Simulation summary

| formula | system | method | remark | result |
|---|---|---|---|---|
| (001) SrTiO$_{3}$/BaZrO$_{3}$ perovskite SL | 2 and 2 cation planes in turn, stress-free, space group Pc, pseudocubic axes a ≤ b | DFT-PBEsol | the same calculation in PBEsol on the r2SCAN+rVV10 structure missed its lab check | ε$_{∞}$,aa 5.05; ε$_{∞}$ (E ∥ b) 5.05; ε$_{∞}$ along c 5.31 |
| InGaZnO$_{4}$ in a low-density amorphous state at 4.75 g/cm³ | O atom (bonded to 1 In and 2 Ga; 3.90 Å from the defect) at an O vacancy (charge +2; the missing O was bonded to 1 In and 1 Ga; nearest metals In at 2.4 Å, Ga at 2.5 Å, In at 3.0 Å, Ga at 3.3 Å and Zn at 3.3 Å) | HSE06 on r2SCAN geometries | such values missed their lab check; a learned potential made the glass; includes a lasting rearrangement of the glass | C_Q(¹⁷O) 5.66 MHz |
| gaseous TiI3 | name: titanium triiodide | ωB97M-V//ωB97X-D3(BJ) | not checked against measurements; probably a little low, as the bonds to iodine come out too short | electron affinity at the fixed neutral geometry 2.34 eV |
| NiCl$_{2}$_ad → NiCl_ad + Cl_ad on δ-Ni$_{2}$Si (100) (Ni-terminated, axes b < a < c) | - | optB88-vdW//rev-vdW-DF2 | the same calculation in rev-vdW-DF2 missed its lab check | barrier height from the adsorbed reactant to the transition state 0.24 eV; transition-state level on the energy profile, with the gas-phase reactant as zero -3.55 eV |
| single Nb adatom on the adsorbate-free Ti-terminated TiN(111) face | - | RPBE | the same calculation in r2SCAN+rVV10 missed its lab check on barriers; the program warned about an electronic state; the slab's magnetism may be an artefact | E$_{a}$ for hopping along the fast-diffusion direction 0.181 eV |
| aqueous cleavage of the Si-O bond of Si(OH)3-OAs(OH)2 (a cluster model of arsenic-doped oxide) by acid hydrolysis with H3O⁺ | microsolvated by 3 extra waters, 1 mol/L etchant, associative route | ωB97M-V/SMD//B3LYP-D4 | this method missed its lab check; probably too high, as the hydronium must stay beside the bond | G(reactant complex) − G(separated reactants) at 25 °C 26.9 kJ mol⁻¹; G$_{rel}$ of the Si–O bond-forming, H-transfer transition state TS1 (25 °C, zero at separated reactants) 72.5 kJ mol⁻¹; ΔG of the adduct intermediate with respect to the separate reactants at 25 °C 72.2 kJ mol⁻¹; Gibbs free energy of TS2 (Si–O bond cleavage with H transfer) relative to the separated reactants at 25 °C 78.0 kJ mol⁻¹; G(product complex) − G(separated reactants) at 25 °C 33.2 kJ mol⁻¹ |
| electron-attachment-induced cleavage of vapor-phase IrF(CO)$_{3}$ into neutral Ir(CO)$_{3}$ and the atomic fluorine anion | - | B2GP-PLYP-D3(BJ)//ωB97X-D3(BJ) | not checked against measurements | 0 K thermochemical limit for the reaction 1.28 eV |
| reaction in which the OH⁻ anion in water splits the Si–N bond of SiH-NH at one vertex of a Si$_{4}$(NH)$_{6}$ cage mimicking silicon nitride (all other vertices bearing H) | microsolvated by 3 extra waters, 1 mol/L etchant, associative route | r2SCAN-D4/SMD//B3LYP-D4 | this method missed its lab check; the change with temperature is unreliable; ωB97M-V's Si-N barriers are far below those from measured etch rates | log10 k (Eyring, per bond, k in s⁻¹, 80 °C, 1 M etchant) 4.9 |
| lone C ad-atom directly on AlN(10$\bar{1}$0), with no layer in between | - | transition-state theory on PBEsol with r2SCAN+rVV10's prefactor | the same calculation in r2SCAN+rVV10 missed its lab check on barriers | adatom hop rate per path along the easy diffusion direction at 25 °C 6.6e-20 s⁻¹; adatom hop rate per path along the easy diffusion direction at 100 °C 2e-13 s⁻¹; adatom hop rate per path along the easy diffusion direction at 250 °C 5e-06 s⁻¹; adatom hop rate per path along the easy diffusion direction at 400 °C 0.066 s⁻¹ |
| monoclinic Hf$_{0.5}$Zr$_{0.5}$O$_{2}$, space group P21/c, with Sc on 12.5% and Nb on 12.5% of cation sites | zero pressure, one Hf$_{12}$Zr$_{12}$Sc$_{4}$Nb$_{4}$O$_{64}$ SQS | DFT (LDA) | - | ε$_{r}$^S (static, mean) 19.9; smallest eigenvalue of the static ε$_{r}$ tensor at zero strain change 16.0; intermediate principal static dielectric constant at constant strain 20.8; largest eigenvalue of the static dielectric tensor at fixed strain 22.9 |
| TiCl$_{4}$ on hydroxylated wurtzite-phase ZnO(0001) carrying 5.6 μ-OH groups per nm² | molecularly adsorbed at 0.92 per nm² | RPA@PBEsol//r2SCAN+rVV10 | not checked against measurements; the slab has an unscreened polarization field; a bond of the surface opens | adsorption energy (negative if bound) -3.58 eV |
| freestanding (111) film of cubic-phase CeO$_{2}$ (fluorite, space group Fm-3m) with a thickness of 8 cation layers | pristine surface | one-shot HSE06 on r2SCAN+rVV10 orbitals and geometries | not checked against measurements; one-shot gaps come out too wide in this compound; the k-mesh can miss a band edge | electron affinity (EA) based on the bulk conduction band edge, averaged over the top and bottom surfaces 2.79 eV |